Computed values

At the SevenNet-0 (machine-learned potential) level, Mg5InGa [P4/mmm] shows a formation energy from the elements of -0.1 eV per atom.
According to r2SCAN, MgPtPdAl [F-43m] has a formation energy from the elements of -0.9 eV per atom.